Calculated properties

adlayer of OH on Al/Cu-terminated η2-CuAl(001) (axes b < c < a), periodic surface cell of 1.23 square nanometres; RPBE//rev-vdW-DF2 (remark: not checked against measurements; the surface itself rearranges; may be far too high, as forms that rebuild the surface were set aside); mean reaction energy per adsorbate for forming the adlayer from H₂O(g) and H₂(g), at 10.6 nm⁻²: -0.92 eV
adsorbed CN on Al/Cu-terminated θ-CuAl₂(101), periodic surface cell of 1.41 square nanometres; optB88-vdW//rev-vdW-DF2 (remark: not checked against measurements; the surface itself rearranges; at best metastable in rev-vdW-DF2); adlayer energy of formation normalized per adsorbate, 5.7 adsorbates per nm², reference gases CH₄, NH₃ and H₂: 2.12 eV